Hf2ZrRh [P4/mmm, tetragonal], neutral hafnium-on-rhodium antisite defect, 32-atom cell, from the pure elements
functional: BEEF-vdW
remark: doubtful: it includes the strain energy of another functional's geometry
defect formation enthalpy ΔH_f: 3.11 eV

half-Heusler MgPtSn, neutral tin monovacancy, 24-atom cell, from the pure elements
functional: DFT-r2SCAN
remark: doubtful
defect formation enthalpy ΔH_f: 2.68 eV